Calculated properties

formula; system; theory; remark; result
amorphous SiO₂ with a surface OH density of 4.1 nm⁻²; "band of the Si-O stretch of OH bonded to Si (the 3rd highest in wavenumber of 3 such; 2 modes per cell) at the reacting site after the step O-SiHCl2* + H2O → O-SiHCl(OH)* + HCl (earlier: SiHCl3 binds at O-H and loses Cl as HCl), 1.5 nm² cell"; PBEsol; "not checked against measurements; one small patch, and a learned potential made the glass; the product may have lower forms; rough, from few k-points"; infrared intensity (per cell, summed over both in-plane directions) 600 km/mol
OH/Si(111) at 1 ML coverage (one OH atop each surface Si); band of the symmetric C-H stretch of CH3 bonded to Si (3 modes per cell) at the reacting site after the step O-H* + SiMe3(NMe2) → O-SiMe3* + HNMe2, 1.2 nm² cell; PBEsol; "not checked against measurements; an idealized termination; the product may have lower forms"; infrared intensity (per cell, field normal to the surface) 10 km/mol
a-Si₃N₄ with NH₂ and NH surface densities of 4.3 and 4.3 nm⁻²; "band of the rock of CH3 bonded to Si (mixed with the antisymmetric Si-N stretch of N bonded to three Si; skeletal bend at Si bonded to three C and N; the 2nd highest in wavenumber of 4 such; one mode per cell) at the reacting site after the step N-H* + SiMe3(NMe2) → N-SiMe3* + HNMe2, 1.2 nm² cell"; PBEsol; "not checked against measurements; one small patch, and a learned potential made the glass; the product may have lower forms"; infrared intensity (per cell, field normal to the surface) 0.1 km/mol
amorphous InGaZnO4 with 6.9 OH per nm²; "band of the bend of OH bonded to Ga and In (the lower in wavenumber of 2 such; one mode per cell) at the reacting site after the step O-ZrCl3* + H2O → O-ZrCl2(OH)* + HCl (earlier: ZrCl4 binds at O-H and loses Cl as HCl), 1.2 nm² cell"; PBEsol; "not checked against measurements; one small patch, and a learned potential made the glass; other bonds also changed, which the equation doesn't show; the product may have lower forms"; infrared intensity (per cell, field normal to the surface) 0.4 km/mol
pristine Al(111); band of the symmetric C-H stretch of CH3 bonded to Si (3 modes per cell) at the reacting site before the step SiMe3* → SiMe2* + Me* (earlier: SiMe3(NMe2) dissociates at its bond to NMe2), 1.1 nm² cell; rev-vdW-DF2; not checked against measurements; infrared intensity (per cell, field normal to the surface) 16 km/mol
pristine Ru(0001); band of the bend of CH bonded to two C and O (2 modes per cell) at the reacting site after the step AlMe2(OiPr) → AlMe(OiPr)* + Me*, 1.0 nm² cell; rev-vdW-DF2; "not checked against measurements; the product may have lower forms"; infrared intensity (per cell, field normal to the surface) 3.6 km/mol
hydroxylated (0001) face of La₂O₃ in the hexagonal phase with an areal density of 10.0 OH per nm²; "band of the O-H stretch of OH bonded to three La (the higher in wavenumber of 2 such; 3 modes per cell) at the reacting site before the step O-H* + MoO2Cl2 → O-MoO2Cl* + HCl, 1.2 nm² cell"; PBEsol; "not checked against measurements; one of several forms of this termination"; infrared intensity (per cell, field normal to the surface) 26 km/mol
aminated monoclinic HfO₂(001) bearing 3.8 μ-NH₂ and 3.8 μ-OH per nm²; "band of the bend of NH bonded to three Hf (mixed with the twist of NH2 bonded to two Hf; bend of OH bonded to three Hf; the lower in wavenumber of 2 such; 2 modes per cell) at the reacting site after the step N-H* + HfCl4 → N-HfCl3* + HCl, 1.1 nm² cell"; PBEsol; "not checked against measurements; the product may have lower forms"; infrared intensity (per cell, field normal to the surface) 26 km/mol
pristine Mo(110); "band of the antisymmetric deformation of CH3 bonded to Mo and Si (the higher in wavenumber of 2 such; 2 modes per cell) at the reacting site before the step Cl* + SiMe3* → SiMe3Cl (earlier: SiMe3Cl dissociates at its bond to Cl), 1.1 nm² cell"; PBEsol; not checked against measurements; infrared intensity (per cell, field normal to the surface) 0.3 km/mol
hydroxylated α-Al₂O₃(0001) (15.3 bridging OH/nm²); "band of the rock of CH2 bonded to C and Ru (mixed with the twist of CH2 bonded to C and Ru; rock of CH3 bonded to C; the highest in wavenumber of 3 such; one mode per cell) at the reacting site after the step Ru(dmbd)(CO)3 → Ru(dmbd)(CO)2* + CO (dmbd = 2,3-dimethylbutadiene), 1.4 nm² cell"; r2SCAN+rVV10; "not checked against measurements; the product may have lower forms"; infrared intensity (per cell, field normal to the surface) 0.0 km/mol
pristine anatase TiO₂(101) surface; band of the Mo-O stretch of O bonded to Mo and two Ti (one mode per cell) at the reacting site after the step MoO2Cl2 → MoO2Cl* + Cl*, 1.2 nm² cell; PBEsol; "not checked against measurements; the product may have lower forms"; infrared intensity (per cell, field normal to the surface) 53 km/mol
pristine Ir(111); band of the symmetric C-H stretch of CH3 bonded to Si (3 modes per cell) at the reacting site before the step Cl* + SiMe3* → SiMe3Cl (earlier: SiMe3Cl dissociates at its bond to Cl), 1.0 nm² cell; r2SCAN+rVV10; not checked against measurements; infrared intensity (per cell, field normal to the surface) 0.4 km/mol
GaN(101̄0) surface with each top-layer Ga capped by one NH₂ and each top-layer N by one H; band of the antisymmetric N-H stretch of weakly hydrogen-bonded NH2 bonded to Ga and Hf (one mode per cell) at the reacting site after the step N-H* + HfCl4 → N-HfCl3* + HCl, 1.0 nm² cell; PBEsol; "not checked against measurements; the product may have lower forms"; infrared intensity (per cell, field normal to the surface) 0.6 km/mol